Computed values

1. Ta2ZrB6(10-13) (P6/mmm): r²SCAN surface energy per unit area 2.03 J m-2